Computed values

Formula; Space group; Case; Theory; Remark; N(E) within ~0.2 eV of EF [states/eV per atom]
tetragonal ruthenium palladium nickel germanide (RuPd2NiGe2); P4_2/nmc; (0 0 1)-oriented surface, 6.4-Å-thick slab; DFT (LDA); doubtful; 1.256